Calculated properties

According to DFT-r2SCAN, a substitutional Al atom next to O in an interstitial position in diamond-cubic germanium (Fd-3m) (at the measured lattice, charge -1, Cs symmetry, local vibrational mode: the 2nd highest of 4) has a mode kinetic energy fraction on the defect Al of 0.43, a mode kinetic energy fraction on the defect O of 0.37, a kinetic energy distribution (KED) fraction for one germanium atom 1.75 Å from the defect's oxygen of 0.19 and a displacement angle θ relative to ⟨100⟩ (defect Al) of 25 degrees.
According to LAK on r²SCAN geometries, 4H-SiC (space group P6₃mc) in which Be replaces 2.78% of the Si atoms (1.3×10²¹ cm⁻³) (periodically repeated neutral dopants, h site coordinated by 4 C, r2SCAN lattice constants of the pristine host, site symmetry 3m, no SOC) (remark: not checked against measurements; another form is close in energy, and other methods may prefer it) has a change in VBM energy due to doping, with the host atom cores as reference of 0.312 eV, a band-unfolding weight of the VBM state of 58 %, a Be-projected weight of the valence-band edge of 4.7 %, a minority-minus-majority spin splitting of the valence band maximum (VBM) of 0.150 eV, a dopant-induced CB edge shift (host-core reference) of 0.133 eV and a conduction-band-edge spectral weight after doping of 99 %.
According to r²SCAN+rVV10, the band of the symmetric N-H stretch of weakly hydrogen-bonded NH2 bonded to Si (one mode per cell) at the reacting site after the step N-H* + HfCl4 → N-HfCl3* + HCl on NH2/NH-terminated β-Si3N4(10-10) (4.5 NH2 nm⁻², 4.5 NH nm⁻²) (simulation cell of 1.3 nm²) (remark: the product may have lower forms) has an avg. bond length (stretching bonds) of 1.018 Å, a bond-parallel Cartesian force constant k∥ between the two bonded atoms of 39.5 eV/Å² and a hydrogen-to-nitrogen distance in the hydrogen bond of 2.21 Å.
According to HISS, near-interfacial V_O defect with one F atom added, a-HfO2 on a-SiO2 (2.7 angstroms inside the HfO2 (amorphous) from interface 1) (remark: one site in one model; the glass itself may hold the carrier; includes a wider rearrangement of the stack; the same calculation in HSE06 missed its lab check) has a thermodynamic transition level ε(+1/-1) relative to the valence band maximum of amorphous HfO2 of 5.48 eV.
At the PBEsol ΔSCF on r²SCAN+rVV10 geometries level, a B atom (in BCl2; bonded to 2 Cl, and to N and Ti of the surface) of the adsorbed product of the step BCl3 → BCl2* + Cl* on clean TiN(100) surface (at a coverage of 0.86/nm²) (remark: not checked against measurements; the product may have lower forms) shows a XPS chemical shift of B 1s vs. B bonded to 3 Cl in BCl3(g) (adsorbate-free surface work function added) of -6.38 eV.
At the HSE06 on r²SCAN geometries level, an O atom (bonded to 4 In; 2.62 Å from the defect) at interstitial H (charge -1; as H on metal; nearest metals In at 1.8 Å, In at 1.9 Å, In at 3.0 Å, In at 3.4 Å and Zn at 3.7 Å) in In-Zn-O in the amorphous phase (In:Zn at. ratio 2:1) (remark: such values missed their lab check; a learned potential made the glass; usually not the lowest form at this charge; includes a lasting rearrangement of the glass) shows a ¹⁷O quadrupole coupling constant (C_Q) of -1.42 MHz.
According to DFT-r2SCAN, Co-for-Ni substitution at the (011) twin interface in MnP-type NiSi (solute coverage of one atom per 0.66 nm²) (remark: not checked against measurements) has a change in Griffith work of interfacial separation per solute atom (Rice-Wang, negative if embrittling), solute at the energetically preferred site on either fracture surface of 0.20 eV, a change in work of separation per unit area (solute at its most stable site on either fracture surface) of 0.05 J/m^2 and a ΔE_seg,surf vs substitutional site in bulk NiSi, most stable site on either fracture surface, negative if bound of 0.18 eV.
At the HSE06-D3(BJ)//r²SCAN+rVV10 level, the reaction Mn* + en(g) → Mn(en)* (en = ethylenediamine) at a top Mn atom (originally bonded to 5 Cl) on MnCl2 surface with (10-14) orientation (cell area 1.58 nm²) (remark: not checked against measurements) shows a ligand uptake energy (negative = exothermic) of -1.73 eV.